First-principles data

DFT (PBEsol) gives Ta6NbWC4N4 (Fmm2, #42) (under uniaxial strain of +2% in the [010] direction) a density of states within about 0.4 eV of the Fermi energy of 0.439 states/eV per atom, a strain energy of 6.363 meV atom⁻¹ and a uniaxial stress (tension positive) of 9.507 GPa.